HfTi5N6 (P-3m1), neutral Ti vacancy (site 3 of 3), 48-atom cell, from the pure elements by PET-MAD-S 1.6 (machine-learned potential) → formation energy 3.0 eV
3C-SiC (F-43m, No. 216), neutral C antisite on the Si site, supercell of 54 atoms, under carbon-rich conditions by PET-OMAD-S (machine-learned potential) → formation energy 3.1 eV
A15 AuTi₃, neutral H at an interstitial site, supercell of 32 atoms, under gold-rich conditions by WC (remark: doubtful: it includes the strain energy of another functional's geometry) → formation energy -0.9 eV
C₃Si₂ (R3m, No. 160), neutral vacancy on the C sublattice (site 3 of 6), supercell of 40 atoms, under silicon-rich conditions by DFT-PBE (remark: doubtful: it includes the strain energy of another functional's geometry) → formation energy 1.5 eV